Computed values

When HfZr2Ni4Bi2Sb2 (I-42m) is calculated with DFT (r2SCAN), the averaged Hf self-IFC is 187 N/m, the averaged Zr self-IFC is 182 N/m, the averaged Ni self-IFC is 135 N/m, the averaged Bi self-IFC is 172 N/m and the averaged Sb self-IFC is 153 N/m.